Compound; Symmetry; Method; Remark; Energy of mixing from CoPt3Ni4 and CoPt3Cu4 in the Imm2 structure [meV/atom]
CoPt3CuNi3; C2; HSE06 hybrid DFT; doubtful: it includes the strain energy of another functional's geometry; 4.683
CoPt3Cu3Ni; #5; HSE06 hybrid DFT; doubtful: it includes the strain energy of another functional's geometry; 6.621